DFT-r2SCAN gives triclinic sodium orthoplumbate (Na4PbO4) [P-1, no. 2] a ρ_calc of 4.34 g/cc, a formation energy with respect to competing phases of 22 meV per atom and an atomization energy per atom of 3.49 eV atom⁻¹.